Calculated properties

Crystal & Case & Theory & Remark & ¹⁷O quadrupole coupling constant (C_Q) [MHz] \\
\hline
InGaZnO$_4$ in a low-density amorphous state at 4.75 g/cm³ & O atom (bonded to 1 In, 1 Ga and 1 Zn; 3.99 Å from the defect) at an O vacancy (charge +2; the missing O was bonded to 1 In and 2 Ga; nearest metals In at 2.5 Å, Ga at 2.6 Å, Ga at 2.8 Å, Zn at 3.3 Å and Zn at 3.3 Å) & HSE06 on r2SCAN geometries & such values missed their lab check; a learned potential made the glass & 5.35 \\